Simulation summary

compound	method	remark	result
AgNbO3/NaTa0.25Sb0.75O3 on LSAT(001)	a dielectric-dependent hybrid with spin–orbit coupling	this method failed a lab check: barrier for electrons	conduction band offset of the second layer with respect to the first layer 0.825 eV
Ti3AlN(111) (Pm-3m)/BN(0001) (P6_3/mmc)	r2SCAN+rVV10	this method failed a lab check: work of separation	work of separation W_sep 0.450 J/m²
Pt(100) (Fm-3m)/LiH(100) (Fm-3m)	r2SCAN+rVV10 with HSE06 band edges	this method failed a lab check: a barrier's change between two metals on one substrate	n-type Schottky barrier 0.373 eV; p-type Schottky barrier 3.59 eV
ZrN(100) (Fm-3m)/PtSe2(0001) (P-3m1)	r2SCAN+rVV10	-	work of separation W_sep 1.40 J/m²; shortest nearest-neighbour distance across the interface 2.77 Å; contact potential difference -2.75 eV
BaF2(111) (Fm-3m)/MgTiO3(0001) (R-3)	r2SCAN+rVV10	-	work of separation W_sep 0.794 J/m²; shortest nearest-neighbour distance across the interface 1.95 Å; interfacial dipole shift 0.0144 eV
Ru(0001) on corundum-type In2O3(0001)	r2SCAN+rVV10 with HSE06 band edges	-	n-type Schottky barrier -0.0874 eV
CdS(110) (F-43m)/BAs(110) (F-43m) heterostructure	r2SCAN+rVV10 with HSE06 band edges	-	valence band offset of the film with respect to the substrate -1.74 eV; conduction band offset of the film with respect to the substrate -1.38 eV
CaMg2N2(0001) (P-3m1)/GeSe(100) (Pnma)	r2SCAN+rVV10	-	work of separation W_sep 0.795 J/m²; shortest nearest-neighbour distance across the interface 1.83 Å; interfacial dipole shift -1.21 eV